formula  system  method  remark  minimum E_seg with respect to an equivalent bulk NiSi site (negative if bound) [eV]
titanium substituted for silicon at the (011) twin boundary in MnP-structured NiSi  1.51 solute atoms/nm²  DFT (PBEsol)  not checked against measurements; the solute's site lies off the boundary plane  0.07